Computed values

With rev-vdW-DF2//r2SCAN+rVV10, we obtain for the etch step (*O)3SiF + HF(g) → (*O)2SiF2 + *OH (HF breaking the Si-O back bond) on amorphous SiO2 with 4.1 F per nm² (at the Si that starts bonded to F at 1.56, O at 1.61, O at 1.62 and O at 1.64 Å, whose 1.64 Å bond breaks, 1.45 nm² cell) (remark: not checked against measurements; one patch of a glass that a learned potential made; one site of one small amorphous model; the surface is metastable, as it has a lower form) an adsorption energy of the pre-reaction complex (negative if exothermic) of -0.27 eV, a reaction energy from separated reactants to product of -1.17 eV and a reaction energy ΔE at the best site identified (product minus isolated reactants) of -1.28 eV.